* HfSnSeS3, sheet: PBE electron affinity 6.18 eV
* anatase-type ZrO2 [I41/amd], (001) surface, 5.3 Å film: optB88-vdW ionization potential 5.85 eV